Task: estimate the r2SCAN result for Ca11N8 (P-1, no. 2).
Answer: E_f -0.78 eV/atom

Q: What does r2SCAN give for NaMgMn2Se4 (I-4, no. 82)?
A: The E_f is -1.01 eV/atom.

Q: What does r²SCAN+rVV10 give for CdTe (Pm-3n)?
A: The E_f is -0.36 eV/atom.
As measured, CdTe (zincblende, F-43m) has a formation enthalpy of -22.1 kcal/mol.

Task: estimate the r²SCAN+U result for Mn2Fe3Ti3O12 (P1, no. 1).
Answer: E_f -2.47 eV/atom

Q: What does r2SCAN give for Pd3Bi (I4/mmm, no. 139)?
A: The E_f is -0.24 eV/atom.

Q: What does r²SCAN+U give for Hg2NiWO6 (P-1)?
A: The E_f is -1.21 eV/atom.

Q: What does PBE give for Si3B4O12 (R3)?
A: The E_f is -2.53 eV/atom.

Task: estimate the PBEsol result for Pb2HgF6 (P2_1/c, no. 14).
Answer: E_f -2.03 eV/atom

Task: estimate the r2SCAN result for RbLiBeF4 (Pna2_1, no. 33).
Answer: E_f -3.33 eV/atom

Q: What does PBE give for EuReMnB6 (Imm2, no. 44)?
A: The E_f is -0.45 eV/atom.

Q: What does r²SCAN+D4 give for GeH2Br2 (P21)?
A: The E_f is -0.31 eV/atom.

Task: estimate the r²SCAN+U+rVV10 result for Cs2NiCl5 (P4/mmm, no. 123).
Answer: E_f -1.53 eV/atom

Task: estimate the r²SCAN+U result for Sr2CrTaO6 (Fm-3m).
Answer: E_f -3.21 eV/atom

Q: What does r2SCAN give for Li2MgGe (F-43m, no. 216)?
A: The E_f is -0.37 eV/atom.

Q: What does HSE06+D3 give for Tl5Lu3Y2O10 (C2/m, no. 12)?
A: The E_f is -2.46 eV/atom.

Task: estimate the r2SCAN result for YFeAl (R-3m).
Answer: E_f -0.27 eV/atom

Task: estimate the PBE result for MgMn6Ge6 (P6/mmm).
Answer: E_f -0.14 eV/atom

Task: estimate the r2SCAN result for Li2BaF4 (Ama2, no. 40).
Answer: E_f -3.54 eV/atom

Q: What does r2SCAN give for SbSeOF7 (Cm, no. 8)?
A: The E_f is -2.06 eV/atom.

Q: What does r2SCAN give for Li3MnC (P3m1, no. 156)?
A: The E_f is 0.07 eV/atom.

Task: estimate the PBE result for CaHF3 (Pna21).
Answer: E_f -2.97 eV/atom

Q: What does r²SCAN+rVV10 give for half-Heusler LuNiSb?
A: The E_f is -0.97 eV/atom.

Q: What does r2SCAN give for CsVBr3 (P6_3/mmc, no. 194)?
A: The E_f is -1.66 eV/atom.

Q: What does r2SCAN give for Ti3RhC2 (P63/mmc)?
A: The E_f is -0.90 eV/atom.